tetragonal Ta2Ni3 (space group P4/nmm, No. 129)
functional: DFT (PBEsol)
D(E) averaged from about 0.2 eV below to about 0.2 eV above E_F: 0.495 states/eV per atom

CaInBr6 (space group Fm-3m)
functional: DFT (PBEsol)
D(E) averaged from about 0.2 eV below to about 0.2 eV above E_F: 1.019 states/eV per atom
G_VRH: 6.16 GPa
Hill-averaged Young's modulus: 16.93 GPa
elastic stiffness constant C11: 56.85 GPa
elastic stiffness constant C12: 5.53 GPa
elastic stiffness constant C44: 0.92 GPa

rhombohedral Nb4SiC5 (space group R3m, No. 160), cell parameters taken from Ge4SiC5
functional: optB88-vdW
D(E) averaged from about 0.2 eV below to about 0.2 eV above E_F: 0.591 states/eV per atom

tetragonal Fe4Ni3 (space group I4/mmm, No. 139)
functional: DFT (r2SCAN)
D(E) averaged from about 0.2 eV below to about 0.2 eV above E_F: 1.143 states/eV per atom
spin polarization P close to the Fermi level: -77.57 %
highest spin moment of any atom: 2.992 Bohr magnetons